Computed values

At the RPBE//r2SCAN+rVV10 level, a neutral As atom on Si's site in H-terminated Si(001)-(2×1) under +1.5% in-plane strain (2.44 nm² surface cell) (remark: r2SCAN+rVV10 missed its lab check) shows an energy change on moving the atom from the ninth to the sixth layer of 0.01 eV and a segregation energy from the ninth atomic layer to the top atomic layer, with that site's H gone to the gas as ½ H2 (negative if favourable) of -1.05 eV.
At the r2SCAN+rVV10 level, a neutral In atom on Si's site in H-terminated Si(001)-(2×1) under +3.0% in-plane strain (2.51 nm² surface cell) (remark: this method missed its lab check) shows an energy change on moving the atom from the ninth to the sixth layer of -0.02 eV and a segregation energy from the ninth atomic layer to the top atomic layer, with that site's H gone to the gas as ½ H2 (negative if favourable) of -0.50 eV.
According to rev-vdW-DF2//r2SCAN+rVV10, a neutral Ge atom on Si's site in H-terminated Si(001)-(2×1) under −1.5% in-plane strain (2.29 nm² surface cell) (remark: r2SCAN+rVV10 missed its lab check) has an energy change on moving the atom from the ninth to the sixth layer of 0.00 eV.
At the rev-vdW-DF2//r2SCAN+rVV10 level, a neutral Al atom on Ge's site in clean Ge(001)-2×1 (1.28 nm² cell) (remark: r2SCAN+rVV10 missed its lab check; may include the trapping of the dopant's carrier) shows an energy change on moving the atom from the ninth to the sixth layer of -0.01 eV.
At the HSE06-D3(BJ)//r2SCAN+rVV10 level, a neutral Pb atom on Si's site in H-terminated Si(001)-(2×1) (2.36 nm² supercell) (remark: r2SCAN+rVV10 missed its lab check) shows a segregation energy from the ninth atomic layer to the sixth atomic layer (negative if favourable) of -0.02 eV.
According to rev-vdW-DF2//r2SCAN+rVV10, a neutral P atom on Ge's site in clean Ge(001) 2×1 (1.28 nm² surface cell) (remark: r2SCAN+rVV10 missed its lab check) has an energy change on moving the atom from the ninth to the sixth layer of -0.13 eV.